Within r²SCAN on r²SCAN+rVV10 geometries, a surface Co atom (bonded to 9 Co, and to O of the adsorbate; 0.1 Å above the adsorbate-free surface's top heavy atom) beside intact adsorbed H2O2 on bare (0001)-oriented cobalt surface (surface coverage 1.19 nm⁻²) (remark: at best metastable, as a reacted form is lower) is found to have a Bader charge of Co (ground state) of 0.15 e, a Bader charge of Co (with the core hole, counting its charge) of 0.03 e, a local spin moment of Co (ground state) of 1.85 μB and a local spin moment of Co (with the core hole) of 0.56 μB. Within r²SCAN on r²SCAN+rVV10 geometries, a Co atom (bonded to 5 C, and to 4 Mo of the surface) of intact adsorbed CoCp2 on bare (110)-oriented molybdenum surface (surface coverage 0.89 nm⁻²) (remark: partly dissociated, with a bond stretched by over 18%) is found to have a Bader charge of Co (ground state) of 0.03 e, a Bader charge of Co (with the core hole, counting its charge) of -0.01 e and an adsorbate's gain of Bader electrons with the core hole (which overstates the charge transfer) of 0.93. Cleavage through a sheet of Co on Rh sites in the (111) plane of Rh in Fm-3m (4.0 Co per nm² or 1 per 4 primitive cells of the plane, neutral cell, cut between atomic planes 2.19 Å apart, with Co on the relaxed surface after cleaving) was studied in DFT (r2SCAN) (remark: r2SCAN probably overstates the clean faces' magnetism), where its Bader charge of Co equals 0.45 e, its shortest Co-Rh distance equals 2.59 Å, its height of Co above the outermost host atom equals -0.06 Å and its magnetic moment of Co equals 2.30 μB. Within DFT (r2SCAN), a Co_i center in tetragonal iridium oxide in P4_2/mnm is found to have a Bader charge of Co of 1.16 e, a magnetic moment of Co of 2.17 μB, a relaxation volume of 10.6 Å³, a shortest Co-O distance of 1.92 Å and a shortest Co-Ir distance of 2.49 Å.